First-principles data

r2SCAN-D4//ωB97X-D3(BJ) gives the gas-phase electron-impact dissociative ionization Ga(OH) + e⁻ → Ga⁺ + OH + 2e⁻ (remark: not checked against measurements) a minimum energy thermochemically required for the reaction at 0 K of 10.78 eV. PBE0-D3(BJ)//ωB97X-D3(BJ) predicts that Mn–Br bond cleavage on electron attachment to gas-phase MnBr giving Br⁻ and neutral Mn (remark: not checked against measurements) has a minimum energy thermochemically required for the reaction at 0 K of -0.07 eV. ωB97M-V//ωB97X-D3(BJ) gives the gas-phase dissociative ionization e⁻ + MoOCl(OEt) → MoOCl⁺ + OEt + 2 e⁻ (remark: not checked against measurements; a structure keeps a stray imaginary mode) a minimum energy thermochemically required for the reaction at 0 K of 12.33 eV. CCSD(T)//ωB97X-D3(BJ) gives the gas-phase DEA reaction GaCl(OH) + e⁻ → Ga(OH) + Cl⁻ (remark: not checked against measurements) a minimum energy thermochemically required for the reaction at 0 K of -1.46 eV. PBE0-D3(BJ)//ωB97X-D3(BJ) gives the gas-phase dissociative electron attachment e⁻ + In(NHMe)3 → In(NHMe)2 + NHMe⁻ (remark: not checked against measurements) a minimum energy thermochemically required for the reaction at 0 K of 2.22 eV. ωB97M-V//ωB97X-D3(BJ) predicts that the gas-phase dissociative ionization e⁻ + SbO2F → SbOF + O⁺ + 2 e⁻ (remark: not checked against measurements) has a minimum energy thermochemically required for the reaction at 0 K of 15.70 eV. r2SCAN-D4//ωB97X-D3(BJ) gives the gas-phase dissociative electron attachment e⁻ + GeH(NMe2)2 → GeH(NMe2)⁻ + NMe2 (remark: not checked against measurements) a minimum energy thermochemically required for the reaction at 0 K of 0.86 eV. B2GP-PLYP-D3(BJ)//ωB97X-D3(BJ) predicts that the gas-phase electron-impact dissociative ionization CrI + e⁻ → Cr⁺ + I + 2e⁻ (remark: not checked against measurements; includes a large, rough spin-orbit shift) has a minimum energy thermochemically required for the reaction at 0 K of 9.49 eV. PBE0-D3(BJ)//ωB97X-D3(BJ) gives the gas-phase dissociative ionization e⁻ + HfH(NMe2)2 → Hf(NMe2)2 + H⁺ + 2 e⁻ (remark: not checked against measurements) a minimum energy thermochemically required for the reaction at 0 K of 16.68 eV. PBE0-D3(BJ)//ωB97X-D3(BJ) predicts that the gas-phase dissociative electron attachment e⁻ + TiCl3(NH2) → TiCl2(NH2) + Cl⁻ (remark: not checked against measurements) has a minimum energy thermochemically required for the reaction at 0 K of 0.43 eV. B2GP-PLYP-D3(BJ)//ωB97X-D3(BJ) gives the gas-phase dissociative ionization e⁻ + Hf(tBu)(OMe)3 → Hf(OMe)3⁺ + tBu + 2 e⁻ (remark: not checked against measurements) a minimum energy thermochemically required for the reaction at 0 K of 8.85 eV. r2SCAN-D4//ωB97X-D3(BJ) predicts that the gas-phase ion-pair formation e⁻ + MoO(OMe) → MoO⁻ + OCH3⁺ (rearranged) + e⁻ (remark: not checked against measurements; a ground state's spin is unsure) has a minimum energy thermochemically required for the reaction at 0 K of 10.92 eV. PBE0-D3(BJ)//ωB97X-D3(BJ) gives the gas-phase dissociative ionization e⁻ + SiH3(hmds) → SiH3 + hmds⁺ (rearranged) + 2 e⁻ (hmds: bis(trimethylsilyl)amido) (remark: not checked against measurements) a minimum energy thermochemically required for the reaction at 0 K of 10.01 eV. r2SCAN-D4//ωB97X-D3(BJ) gives the gas-phase ion-pair formation e⁻ + BBr3(thf) → BBr3⁻ + THF⁺ + e⁻ (thf: tetrahydrofuran) (remark: not checked against measurements) a minimum energy thermochemically required for the reaction at 0 K of 8.64 eV. r2SCAN-D4//ωB97X-D3(BJ) gives the gas-phase ion-pair formation e⁻ + InMe3(OMe2) → InMe3⁻ + Me2O⁺ + e⁻ (remark: not checked against measurements) a minimum energy thermochemically required for the reaction at 0 K of 9.65 eV. CCSD(T)//ωB97X-D3(BJ) gives the gas-phase ion-pair formation e⁻ + SeH(SiMe3) → SeH⁻ + SiMe3⁺ + e⁻ (remark: not checked against measurements) a minimum energy thermochemically required for the reaction at 0 K of 7.65 eV. PBE0-D3(BJ)//ωB97X-D3(BJ) gives gas-phase dissociative attachment (e + GaCl<sub>3</sub>(CO) → Cl + GaCl<sub>2</sub>(CO)⁻, anion made up of weakly associated fragments) (remark: not checked against measurements) a minimum energy thermochemically required for the reaction at 0 K of 1.30 eV. PBE0-D3(BJ)//ωB97X-D3(BJ) gives the electron-induced dipolar dissociation of gaseous Ga(GeH<sub>3</sub>)Cl<sub>2</sub> into Cl⁻ and rearranged Ga(GeH<sub>3</sub>)Cl⁺ (remark: not checked against measurements) a minimum energy thermochemically required for the reaction at 0 K of 7.08 eV. B2GP-PLYP-D3(BJ)//ωB97X-D3(BJ) gives the dissociative (e,2e) ionization of gas-phase W(CO)<sub>5</sub>(PH<sub>3</sub>) to CO⁺ and neutral W(CO)<sub>4</sub>(PH<sub>3</sub>) (remark: not checked against measurements) a minimum energy thermochemically required for the reaction at 0 K of 16.10 eV. B2GP-PLYP-D3(BJ)//ωB97X-D3(BJ) gives the gas-phase ion-pair formation e⁻ + In(OMe) → In⁺ + OCH3⁻ + e⁻ (remark: not checked against measurements) a minimum energy thermochemically required for the reaction at 0 K of 7.71 eV. B2GP-PLYP-D3(BJ)//ωB97X-D3(BJ) gives the gas-phase ion-pair formation e⁻ + AlH2(vinyl) → AlH(vinyl)⁺ + H⁻ + e⁻ (remark: not checked against measurements) a minimum energy thermochemically required for the reaction at 0 K of 9.63 eV. r2SCAN-D4//ωB97X-D3(BJ) predicts that the gas-phase electron-impact dissociative ionization e + GeF<sub>4</sub>(PH<sub>3</sub>) → GeF<sub>3</sub>(PH<sub>3</sub>)⁺ + F + 2e (remark: not checked against measurements) has a minimum energy thermochemically required for the reaction at 0 K of 12.21 eV. r2SCAN-D4//ωB97X-D3(BJ) gives the electron-induced dipolar dissociation of gaseous SnF<sub>3</sub>Cl into F⁻ and SnF<sub>2</sub>Cl⁺ (remark: not checked against measurements) a minimum energy thermochemically required for the reaction at 0 K of 10.83 eV. PBE0-D3(BJ)//ωB97X-D3(BJ) predicts that the gas-phase DEA reaction WF<sub>3</sub>Cl<sub>2</sub> + e⁻ → WF<sub>2</sub>Cl<sub>2</sub> + F⁻ (remark: not checked against measurements) has a minimum energy thermochemically required for the reaction at 0 K of 1.51 eV.